GGA-PBE predicts that intermetallic Hg3Cd (space group P63/mmc) (remark: doubtful) has a mean atomic volume of 26.7 Å³/atom.

r2SCAN meta-GGA predicts that Nb2CSb MAX phase (space group P63/mmc) has a mean atomic volume of 16.0 Å³/atom.